Computed values

| crystal | space group | method | lowest zone-center optical phonon frequency (negative if imaginary) [cm^-1] |
|---|---|---|---|
| CoNiAl2 | #44 | MACE-MPA-0 (machine-learned potential) | 120.4 |
| NiCu2 | Fm-3m | PBE | 174.1 |
| CoPtAl | #216 | SevenNet-0 (machine-learned potential) | 153.8 |
| Pb2HfRuO6 | #87 | MACE-MPA-0 (machine-learned potential) | -43.61 |